Computed values

Crystal & Symmetry & Functional & Remark & m$_e$* [m_0] \\
\hline
InAsO$_4$ & C222$_1$ & LDA & - & 0.38 \\
BaGaNbO$_5$ & C2/c & PBEsol & - & 0.93 \\
CdBeSe2 & I-42d & LDA & - & 0.16 \\
YCd$_2$NbO$_6$ & R3 & PBEsol & - & 0.44 \\
AuBiO4 & I-4 & mBJ & - & 0.81 \\
ordered ZrTa$_{0.5}$Nb$_{2.5}$O$_6$ & P1 & r2SCAN & doubtful & 2.37 \\
NiNb$_2$O$_6$ & C2/m & PBEsol & doubtful & 4.20 \\
Fr$_2$TlScCl$_6$ & Fm$\bar{3}$m & r2SCAN & doubtful & 2.02 \\
SnGe3Se2Te2 & Cm & r2SCAN & doubtful & 0.22 \\
Cu2CaSnSSe3 & Cm & r2SCAN & - & 0.17 \\
ordered Ba$_{1.5}$Sr$_{0.5}$HfSe$_{0.5}$S$_{3.5}$ & P1 & PBEsol & doubtful & 2.05 \\
ordered Na$_{0.25}$Li$_{0.75}$Br & Pm$\bar{3}$m & PBEsol & - & 0.33 \\
ordered BiTa$_{0.5}$Nb$_{0.5}$O$_4$ & C2 & SG4 & - & 1.33 \\
In$_2$Al$_3$GaP$_6$ & P1 & PBEsol & - & 0.34 \\
I$_4$BrCl & P1 & PBEsol+D3(BJ) & doubtful & 0.65 \\
LiLaS2 & P-3m1 & r2SCAN & - & 0.79 \\